Task: estimate the PBEsol result for Pca2₁ HfO<sub>2</sub> with 6.25% In on cation sites, compensated by vacancies on 1.56% of O sites (ε = 0% (biaxial), (001) film, Hf<sub>30</sub>In<sub>2</sub>O<sub>63</sub> SQS supercell, uniform P reversal, oxygen moving across the cation planes via a Pbcm structure) (remark: not checked against measurements).
Answer: polarization switching barrier 178.8 meV per formula unit, ΔE(reversed − initial), same dopant site occupancy 11.5 meV per formula unit and half of the polarisation reversal 2P_s along the c-axis 67.9 μC/cm²

Task: estimate the r2SCAN on r2SCAN+rVV10 geometries result for one H2 molecule in amorphous phase of WO<sub>3</sub> (diffusion bottleneck in a single cell, its center 3.17 Å from the closest atom of the guest-free glass, closest contact d(H–O) = 3.09 Å) (remark: not checked against measurements; a learned potential made the glass; its cells are open ones, with large voids; a lower path may be missing; the top is approximate, as no saddle converged).
Answer: energy barrier for permeation from the gas phase to the highest saddle point on the most favourable path through the glass -0.01 eV and activation energy for diffusion, from the most stable site to the top of the easiest path through the glass 0.06 eV

Q: What does LDA on r2SCAN+rVV10 geometries give for an unsupported (0001) nanosheet of 6 cation layers taken from the wurtzite polymorph of ZnO (P6_3mc) (2×2 supercell, 4 Cl⁻ adsorbed on the positive surface and as many H⁺ on the negative surface per 36 Å² cell) (remark: not checked against measurements; includes the effect of the field from its faces' net charge)?
A: The slab energy in excess of the bulk crystal and free HCl at 0 K, divided by the total area of both surfaces is 0.272 J m⁻² and the total energy referenced to the bulk P63mc wurtzite crystal and isolated HCl molecules (T = 0 K) is 51.2 meV per cation.

Task: estimate the ωB97M-V/SMD//B3LYP-D4 result for the aq. reaction yielding SiH<sub>3</sub>(NH<sub>2</sub>) + Si(NH<sub>2</sub>)(SiH<sub>3</sub>)<sub>2</sub>(OP(O)(OH)<sub>2</sub>) from Si(NH<sub>2</sub>)(SiH<sub>3</sub>)<sub>2</sub>(NHSiH<sub>3</sub>) + H<sub>3</sub>PO<sub>4</sub> (un-ionized molecules at 1 M in pure water, without explicit solvation) (remark: checked against only a few measurements).
Answer: reaction Gibbs energy Δ<sub>r</sub>G at 25 °C -44.1 kJ mol⁻¹ and electronic reaction energy -58.4 kJ mol⁻¹

Q: What does rev-vdW-DF2//r2SCAN+rVV10 give for the reaction I(g) → I(surface) on initially clean Rh(111) after adsorption of 4.0 I atoms per nm² (0.75 nm^2 surface supercell) (remark: r2SCAN+rVV10 missed its lab check; r2SCAN+rVV10's magnetism here may be an artefact)?
A: The avg. reaction energy, zero to current coverage is -3.32 eV.

Q: What does r2SCAN with HSE06 band edges give for a bromine substitutional on fluorine in orthorhombic yttrium(III) fluoride (at the 4c lattice site, which has 3 yttrium and 8 fluorine atoms as neighbours (mean distance 2.63 Å)) (remark: the host's gap may be too narrow)?
A: The transition level ε(2+/1+) measured from the VBM is 2.16 eV, the transition level ε(2+/1+) measured down from the CBM is 8.10 eV, the transition level ε(1+/0) measured from the VBM is 2.69 eV and the transition level ε(1+/0) measured down from the CBM is 7.57 eV.

Task: estimate the PBEsol on HSE06 geometries result for a technetium substitutional on titanium in antiferrodistortive strontium titanium trioxide (charge +2, spin 1/2, about C1 symmetry, nucleus: Ti with 6 O at 1.89 to 2.01 Å, 3.94 Å from the atom with the most spin) (remark: not checked against measurements; some of the distortion may be the host's own).
Answer: e²qQ/h of ⁴⁷Ti 11.7 MHz

Q: What does PBE0-D3(BJ)/SMD//B3LYP-D4 give for the aqueous cleavage of the Ge-Ge bond of Ge(OH)2-Ge on an edge of a ten-atom cage cut from germanium and capped with H, as on a (100) face (a cluster model of germanium) by OH⁻ (1 M etchant, 3 more waters treated explicitly, associative channel) (remark: this method missed its lab check; ωB97M-V's barriers for Ge and SiGe are far above those from measured etch rates)?
A: The Gibbs energy of activation at 25 °C taken as the largest increase from the reactants or any preceding minimum is 74.1 kJ mol⁻¹ and the log10 of the Eyring rate constant per bond (s⁻¹) at 25 °C and 1 M etchant is -0.2.